MoSiC2 (space group P63mc) | r2SCAN | net magnetic moment μ: 0.0 μB per atom
Cr₂Ta (space group Fd3̄m), (331) surface plane, without spin polarization | LDA | workfunction: 4.4 eV
orthorhombic germanium selenide | r2SCAN | formation energy: -0.2 eV atom⁻¹ [measured: formation enthalpy = -50.3 kJ/mol (298.15 K, fluorine combustion calorimetry)]
GaSbO4 (space group Cmmm), temperature: 300 | HSE06 | highest principal lattice thermal conductivity at 300 K from the Peierls–Boltzmann equation with the HSE06 hybrid functional: 44.54 W/mK | average lattice thermal conductivity without isotope scattering at 300 K from the Boltzmann transport equation using HSE06: 33.57 W/mK | relative weight of the four-phonon channel in the scattering of phonons that carry heat, from HSE06-based Boltzmann transport at 300 K: 5.0 % | phonon MFP at 50% of cumulative κL at 300 K from the HSE06 Boltzmann transport equation: 63.8 nm | HSE06 lattice thermal conductivity in the a direction at 300 K from the phonon BTE: 37.13 W/mK | bb component of the lattice thermal conductivity tensor at 300 K (BTE with HSE06 force constants): 17.82 W/mK
Ag₃NaS₈Sc₄ (space group R3m) | r2SCAN | calculated band gap Eg: 1.0 eV
PtRhTe₃ (space group P6₃mc), spin-orbit: if heavy | Eliashberg theory (on r2SCAN's linear response, with PBEsol's spin-orbit correction) | superconducting critical temperature Tc (isotropic Migdal–Eliashberg, r2SCAN, with any spin–orbit coupling correction): 0.3 K | anisotropic Eliashberg Tc (r2SCAN, with any spin-orbit correction): 0.4 K | r2SCAN e-ph coupling parameter λ (incl. SOC correction, if any): 0.44 | ω_log (r2SCAN, with any SOC correction): 10.1 meV | r2SCAN electronic specific heat coefficient γ, including any spin-orbit correction: 7.41 mJ/(mol K²) | r2SCAN London penetration depth λL in the clean limit, including any SOC correction: 72 nm
Sb5Te11 (space group R-3m) | rev-vdW-DF2 | ρ: 6.30 g cm⁻³ | energy relative to competing phases: 35 meV/atom | density of states at the Fermi level: 0.32 per eV per atom
O₃₈TiW₁₈ (space group P3) | r2SCAN+U | ρ: 10.54 g cm⁻³
YRhGe (space group Pnma) | r2SCAN | current spin polarization (I_maj − I_min)/(I_maj + I_min): 0.00 % | minimum plasma energy ħω_p over all directions: 2.58 eV | largest principal plasma frequency: 3.50 eV | ρλ product: 22.9 10⁻¹⁶ Ω m² | resistivity × electron MFP, best axis: 16.8 10⁻¹⁶ Ω m² | (ρλ)_max (worst axis): 29.3 10⁻¹⁶ Ω m²
zincblende boron phosphide (space group F4̄3m) | MPB, on r2SCAN with the gap of HSE06 (remark: the shortest wavelength that was tried) | short-wavelength limit of anomalous group-velocity dispersion in a waveguide: 722 nm
AsGaGeTe (space group R3m) | r2SCAN+rVV10 | formation energy: -0.2 eV atom⁻¹
B₄MgN₂Sc₂Ti (space group P2/m) | r2SCAN | ρ: 3.87 g cm⁻³ | energy relative to competing phases: 77 meV/atom | cohesive energy: 6.08 eV atom⁻¹ | density of states at the Fermi level: 0.20 per eV per atom